DFT results

Calculations on CH₃CH₂OH* on p-cymene-precovered Ru(0001) (0.6 cymene/nm²) (1.59 nm² cell, cymene: p-cymene) with rev-vdW-DF2 yield a shortest bond from adsorbate O to surface Ru of 2.30 Å, a longest C-H bond length within the adsorbate of 1.11 Å, a C-C bond length within the adsorbate of 1.51 Å, a C-O bond length within the adsorbate of 1.46 Å and a O-H bond length within the adsorbate of 0.99 Å.